Computed values

Cl-Si(100)(2×1) with one Si-Cl bond on each dimer atom, one impact of a neutral 50 eV Ar atom, incident at 30° from the normal, on a line that passes 1.64 Å from Cl 1.9 Å above the top and 1.67 Å from Si at the top, slab at 0 K, at the moment of the greatest force on the projectile by RPBE on r2SCAN geometries (remark: not checked against measurements; one trajectory, not a mean) -> P.E. w.r.t. the resting slab and a non-interacting projectile 23.62 eV
dissociation of adsorbed SiH2Cl2 into adsorbed SiHCl2 and H on Ni/Si-terminated NiSi(111) with 6.9 preadsorbed Cl atoms per nm², surface cell area 1.16 nm² by rev-vdW-DF2 (remark: this method missed its lab check on clean surfaces' barriers; the layer rearranges into a higher form than its reference, and a lower one may exist) -> transition-state energy relative to the separately adsorbed products 0.52 eV
amorphous oxide of In and Ga in the atomic ratio 1:2, O atom (of a hydroxyl; neighbours Ga at 1.98 Å (which has 5 O), In at 2.16 Å (6 O), In at 2.51 Å (7 O); H at 1.002 Å; 1.0 Å from the defect) at interstitial H (charge +1; as a hydroxyl; nearest metals Ga at 2.3 Å, Ga at 2.4 Å, In at 2.5 Å, Ga at 3.0 Å and In at 3.0 Å) by r²SCAN (remark: such values missed their lab check; a learned potential made the glass; the sign means little, as η is near 1) -> nuclear quadrupole coupling constant C_Q of ¹⁷O 4.25 MHz, electric field gradient asymmetry parameter 0.89
N1 Ti1 (space group #225), ordered alloy formed by replacing 1 out of every 8 Ti atoms with Hf, neutral Ti7HfN8 cell of symmetry Fm-3m by r²SCAN -> lattice constant a_avg expressed for the parent unit cell 4.276 angstrom
amorphous oxide of In and Zn in the atomic ratio 1:2, metal with a share of the trapped electrons at interstitial H (charge -1; with two electrons trapped on metals) by LAK ΔSCF on r2SCAN geometries (remark: not checked against measurements; a learned potential made the glass; without the cell's charged background, about 0.2 eV higher per unit of positive charge; most sites may ionize in a larger cell; most sites include a lasting rearrangement of the glass; most sites are probably less stable than at charge +1) -> ΔEB(Zn 2p) relative to the Zn average in the defect-free film (mean of 16 sites where the atom is Zn) -0.12 eV, lowest Zn 2p binding energy shift among 16 Zn sites with respect to the Zn average in the defect-free film -0.89 eV, highest zinc 2p binding-energy shift among the 16 sites occupied by zinc, with that element's mean in the defect-free film taken as zero 0.46 eV
m-HfO2, Zr–N defect pair (Zr_{Hf}–N_{i}), charge +2, spin 1/2, about C1 symmetry, nucleus: O with 1 N at 1.35 Å and 3 Hf at 2.21 to 2.43 Å, 1.35 Å from the atom with the most spin by PBEsol on HSE06 geometries -> isotropic hyperfine parameter a for ¹⁷O -7.49 MHz, electron–nuclear dipolar coupling constant T for ¹⁷O (A∥ = A_iso + 2T) -26.3 MHz, ¹⁷O nuclear quadrupole coupling e²Qq/h -10.6 MHz, site spin magnetisation (Voronoi-cell integration) 0.149 electrons
rocksalt Al0.75Sc0.25N co-doped with 2.08% Be on the cation sublattice and 2.08% O on the anion sublattice, fully relaxed, single Al35Sc12BeN47O SQS by r2SCAN+rVV10 -> effective coordination number of nitrogen 5.7, mean interatomic distance from N to its bonded neighbors 2.064 angstrom, effective coordination number of oxygen 5.0, mean interatomic distance from O to its bonded neighbors 2.129 angstrom
gas-phase dissociative ionization e⁻ + As(OH)(OiPr)2 → As(OH)(OiPr) + OiPr⁺ (rearranged) + 2 e⁻ by B2GP-PLYP-D3(BJ)//ωB97X-D3(BJ) (remark: not checked against measurements) -> thermodynamic threshold (T = 0 K) 9.09 eV
neutral Si–N bond hydrolysis in SiF3–NHCH3 (SiCN cluster model) in water, model with 3 extra explicit waters, reacting associatively in pure water by PBE0-D3(BJ)/SMD//B3LYP-D4 (remark: this method missed its lab check) -> Gibbs free energy of the reactant complex relative to the separated reactants at 25 °C 22.9 kJ mol⁻¹, relative Gibbs energy of intermediate 1 (adduct, 25 °C, separated reactants = 0) 10.1 kJ mol⁻¹, ΔG of the second intermediate vs. separated reactants (adduct, 25 °C) 13.2 kJ mol⁻¹, ΔG(INT3, adduct) vs. separated reactants at 25 °C -54.3 kJ mol⁻¹, Gibbs free energy of the fourth transition state (Si-N bond cleavage) relative to the separated reactants at 25 °C -4.4 kJ mol⁻¹, ΔGPC relative to isolated reactants (T = 25 °C) -91.5 kJ mol⁻¹
IrF6 adsorbed on Ir(100) by RPBE//rev-vdW-DF2 (remark: the same calculation in rev-vdW-DF2 missed its lab check) -> surface binding energy of the adsorbate, Eb (negative if bound) -1.04 eV, ΔEf (vs. Ir(s), HF(g), H2(g)) 4.92 eV
MgO (space group Fm-3m), F on O's site next to Sc on Mg's site, charge +1, spin 1/2, about C2v symmetry, nucleus: F with 5 Mg at 2.08 to 2.24 Å and 1 Sc at 2.26 Å, part of the defect, 2.26 Å from the atom with the most spin by PBEsol on HSE06 geometries (remark: in a test radical the isotropic part was over 25% off the all-electron value) -> isotropic ¹⁹F hyperfine coupling constant 259 MHz, axial component b of the fluorine-19 hyperfine interaction (A∥ = a_iso + 2b) 21.6 MHz
amorphous Si46N32C26H28 (SiCN:H, [H] = 21 at.%), reaction Si-N + H2 → Si-H + H-N of one molecule with one Si-N bond, site-averaged over 3 representative bonds by r2SCAN+rVV10 (remark: barely checked against measurements; the glass is a bond-switching model; this glass's gap and easiest reactions may be those of defects; probably about 0.2 eV too low, to judge by coupled cluster on molecules; many such bonds gave no path; at some sites the attacked bond doesn't fully break) -> ETS (vs. free gas + empty glass) 2.44 eV, transition-state energy above the molecule's lowest state beside the bond 1.58 eV
a layer of atomic H on the stepped Ru(10-15) surface, 9.9 H atoms/nm² by RPBE on rescaled rev-vdW-DF2 geometries (remark: the same calculation in rev-vdW-DF2 missed its lab check on pure metals) -> mean adsorption energy per H atom relative to gaseous ½ H2, negative if exothermic -0.44 eV
sapphire (Al2O3), Ca–H defect pair (Ca_{Al}–H_{i}), charge +2, spin 1, about C1 symmetry, nucleus: O with 4 Al at 1.87 to 2.19 Å and 1 O at 2.15 Å, with the most spin by HSE -> local p-channel spin population (PAW-sphere projection) 0.451 electrons
reaction HfCp(NH)Cl* → HfCp(NH)* + Cl* on Hf/N-terminated HfN(100) by RPBE//rev-vdW-DF2 (remark: this method puts whole depositions too far uphill) -> ΔEr (each adsorbed species calculated separately) 0.07 eV
[Mn(C2H4NO2)2(H2O)2]⁰(aq), distorted octahedral, sextet, ligand bound by 2 amine N and 2 carboxyl O; ligand, in any protonation state: glycinate by ωB97M-V/SMD//B3LYP-D4 with no outer waters -> IAO charge on Mn 1.42 e, mean intrinsic atomic orbital charge per glycinate ligand -0.78 e, ⟨q_IAO⟩ of the H₂O ligands 0.07 e, partial charge on the most positive H atom from intrinsic atomic orbital analysis 0.430 e, electron spin population at the manganese centre 4.79
a Ga vacancy near the interface of Al2SiO5 on GaN(0001), 4.1 Å into the GaN from interface 2, the N face, (000-1), of GaN against Al2SiO5, at a site bonded to 4 N by TASK (remark: one site in one model; shallow levels aren't counted; a nearby site is lower; a lower state of another sort isn't counted; the defect moves or rebonds away from this site; includes a wider rearrangement of the stack) -> lowest-energy charge state with the Fermi level at the GaN valence band edge 4 e, most stable defect charge when the Fermi energy is at the bottom of the GaN conduction band -3 e
amorphous In-Ga-Zn oxide (In:Ga:Zn = 1:3:6), O atom (bonded to 1 In, 2 Ga and 1 Zn at 1.87 to 2.28 Å), defect-free, quenched sample 6 by r²SCAN (remark: such values missed their lab check; a learned potential made the glass) -> nuclear quadrupole coupling constant C_Q of ¹⁷O -1.69 MHz, electric field gradient asymmetry parameter 0.83
a-Si2N2O (1.7 NH2 nm⁻², 3.4 OH nm⁻², 3.4 NH nm⁻²), etch step (*N)(*O)2SiF + HF(g) → (*N)(*O)SiF2 + *OH (HF breaking the Si-O back bond, with a neighbouring group of the surface as the proton's relay), reacting Si (pre-reaction bonds Si–F 1.59, Si–O 1.62/1.62, Si–N 1.70 Å), 1.62 Å bond broken, 1.18 nm² slab cell by HSE06-D3(BJ)//r2SCAN+rVV10 (remark: not checked against measurements; its edge-sharing tetrahedra may be unusually reactive; one patch of a glass that a learned potential made; one site of one small amorphous model; the surface is metastable, as it has a lower form) -> ΔE_rxn from isolated reactants to product -0.31 eV
V_O near the orthorhombic Hf0.5Zr0.5O2(100)/amorphous SiO2 interface, at a depth of 3.0 Å in orthorhombic Hf0.5Zr0.5O2, measured from interface 1 by TASK (remark: one site in one model; shallow levels aren't counted; a nearby site is lower; a lower state of another sort isn't counted) -> stable charge state (EF at VBM of orthorhombic Hf0.5Zr0.5O2) 2 e, q_stable at EF = E_CBM of orthorhombic Hf0.5Zr0.5O2 -2 e
ScCp2Cl adsorbed on Al/Sc-terminated Al3Sc(111) precovered with 15.3 Al per nm², surface cell area 2.03 nm² by optB88-vdW//rev-vdW-DF2 (remark: the same calculation in rev-vdW-DF2 missed its lab check on clean surfaces; the surface itself rearranges; the layer rearranges into a higher form than its reference, and a lower one may exist; it binds differently on the clean surface) -> change in adsorption energy relative to the clean surface (positive = weaker binding) -0.41 eV
Ir1 Si1 (space group #62), Au diffusion via vacancies, Si sublattice, paired with V_Si, lattice parameters b < a < c by PBEsol on r2SCAN geometries (remark: not checked against measurements; activation energies built on it missed their lab check) -> activation energy for migration in the [010] direction 1.03 eV, upper bound on the migration barrier for three-dimensional diffusion 2.25 eV, E_saddle,max (solute hops) − E_min (solute–vacancy pair) 0.30 eV
a Si vacancy near the interface of HfO2 on Si(001), 0.3 Å into the Si from interface 2, the lower (001) face of Si against HfO2, at a site bonded to 2 O + 2 Si by HSE (remark: one site in one model; one charge is only metastable; the defect moves or rebonds away from this site; includes a wider rearrangement of the stack; this method missed its lab check; includes rebonding) -> ΔQ (+2/+1) 14.2 amu^½ Å
the reaction Al(EtCp)(CH3)2* → Al(CH3)2* + (EtCp)* on Al-terminated RuAl(100) by rev-vdW-DF2 (remark: this method missed its lab check; an adsorbate's ring lies on the surface, and has nearly left its metal) -> forward activation barrier from the adsorbed reactant 0.44 eV